Within RPBE on r2SCAN+rVV10 geometries, one Fe atom on free-standing monolayer 1H-MoSe2 with a vacancy of one Mo and all its six Se neighbours (remark: the same calculation in r2SCAN+rVV10 missed its lab check; the empty opening is metastable) is found to have a ΔE_TS for atom permeation, referenced to the gas-phase atom of -4.55 eV and a transition-state energy for passing through the sheet, relative to an adatom on the pristine sheet of -3.38 eV. Within r2SCAN+rVV10, one N atom on free-standing graphene with a six-atom hole (one ring) (remark: not checked against measurements; roughly relaxed, and needn't be a minimum or a saddle) is found to have a total energy referenced to the isolated atom, held at the widest channel's constriction of -0.63 eV. Within rev-vdW-DF2 on r2SCAN+rVV10 geometries, single Hf atom on free-standing monolayer 1H-WSe2 with one Se of the top layer substituted by O (remark: the same calculation in r2SCAN+rVV10 missed its lab check; the top is a crossing of two electronic states; the highest hop lies on one face, not in the crossing) is found to have a ΔE_TS for atom permeation, referenced to the gas-phase atom of -1.40 eV and a transition-state energy for passing through the sheet, relative to an adatom on the pristine sheet of 0.24 eV. Within r2SCAN+rVV10, single Nb atom on freestanding 1H-WSe2 monolayer with two adjacent Se vacancies in the top Se layer (remark: this method missed its lab check; the top is a crossing of two electronic states) is found to have a ΔE_TS for atom permeation, referenced to the gas-phase atom of -2.06 eV, a relative energy of the pass-through transition state (zero: Nb atom in its bulk) of 4.70 eV and a transition-state energy for passing through the sheet, relative to an adatom on the pristine sheet of -0.36 eV. Within rev-vdW-DF2 on r2SCAN+rVV10 geometries, a lone O atom on free-standing graphene with a 90°-rotated C-C bond (Stone-Wales defect) (remark: r2SCAN+rVV10 missed the one such barrier measured; bonds of the sheet break open; partly strain, at r2SCAN+rVV10's lattice constant) is found to have an energy at the permeation saddle point (free-atom limit taken as zero) of -1.47 eV, a saddle-point energy for passage through the sheet, referenced to ½ O2 of 1.60 eV and an energy relative to an adatom on the pristine sheet, at the transition state for passing through of 0.71 eV. Within r2SCAN+rVV10, one Na atom on free-standing single-layer 1H-MoS2 with 2 S vacancies at nearest separation across the two faces, at +4% (tensile) biaxial strain (remark: this method missed its lab check; the highest hop lies on one face, not in the crossing) is found to have a ΔE_TS for atom permeation, referenced to the gas-phase atom of 0.03 eV, a relative energy of the pass-through transition state (zero: Na atom in its bulk) of 1.16 eV and a transition-state energy for passing through the sheet, relative to an adatom on the pristine sheet of 2.17 eV. single Re atom on a suspended 1T-PtSe2 monolayer containing a single Pt vacancy was studied in RPBE on r2SCAN+rVV10 geometries (remark: the same calculation in r2SCAN+rVV10 missed its lab check; the top is a crossing of two electronic states), where its ΔE_TS for atom permeation, referenced to the gas-phase atom equals -2.77 eV. one Cr atom on a substrate-free 1T-ZrS2 single layer with an isolated S vacancy in the upper atomic plane of S was studied in RPBE on r2SCAN+rVV10 geometries (remark: the same calculation in r2SCAN+rVV10 missed its lab check), where its ΔE_TS for atom permeation, referenced to the gas-phase atom equals -0.54 eV, its most favorable site energy, adatom on the perfect sheet as reference equals 0.00 eV and its transition-state energy for passing through the sheet, relative to an adatom on the pristine sheet equals 1.93 eV. one Se atom on free-standing graphene with a 21.8° tilt boundary of pentagons and heptagons was studied in rev-vdW-DF2 on r2SCAN+rVV10 geometries (remark: r2SCAN+rVV10 missed the one such barrier measured; bonds of the sheet break open; partly strain, at r2SCAN+rVV10's lattice constant), where its energy at the permeation saddle point (free-atom limit taken as zero) equals 5.53 eV. one Se atom on free-standing monolayer 1H-WS2 with two S vacancies, one in each face and as close as they can be was studied in HSE06-D3(BJ) on r2SCAN+rVV10 geometries (remark: r2SCAN+rVV10 missed the one such barrier measured; bonds of the sheet break open; partly strain, at r2SCAN+rVV10's lattice constant), where its energy at the permeation saddle point (free-atom limit taken as zero) equals -1.46 eV and its energy relative to an adatom on the pristine sheet, at the transition state for passing through equals 0.00 eV. one Mn atom on a substrate-free 1T-SnS2 single layer with an isolated S vacancy in the upper atomic plane of S was studied in rev-vdW-DF2 on r2SCAN+rVV10 geometries (remark: the same calculation in r2SCAN+rVV10 missed its lab check; may not be converged), where its ΔE_TS for atom permeation, referenced to the gas-phase atom equals -2.90 eV and its transition-state energy for passing through the sheet, relative to an adatom on the pristine sheet equals 0.52 eV. single Nb atom on free-standing monolayer 1H-WS2 with one S of the top layer substituted by O was studied in HSE06+rVV10 on r2SCAN+rVV10 geometries (remark: the same calculation in r2SCAN+rVV10 missed its lab check), where its ΔE_TS for atom permeation, referenced to the gas-phase atom equals 0.32 eV and its transition-state energy for passing through the sheet, relative to an adatom on the pristine sheet equals 2.42 eV. one nitrogen atom on free-standing monolayer hexagonal BN with a four-atom pore made by removing one B and its three neighbours was studied in RPBE-D3(0) on r2SCAN+rVV10 geometries (remark: r2SCAN+rVV10 missed the one such barrier measured; bonds of the sheet break open; changing places with one of the sheet's atoms may be far easier; partly strain, at r2SCAN+rVV10's lattice constant), where its energy at the permeation saddle point (free-atom limit taken as zero) equals -5.97 eV, its saddle-point energy for passage through the sheet, referenced to ½ N2 equals -0.94 eV and its energy relative to an adatom on the pristine sheet, at the transition state for passing through equals -5.55 eV.